Crystal & Symmetry & Theory & Remark & Energy of mixing from SrO2 and BaO2 in the Immm structure [meV/atom] \\
\hline
ordered Ba0.75Sr0.25O2 & Fmmm, #69 & DFT-LDA & doubtful: it includes the strain energy of another functional's geometry & 10.78 \\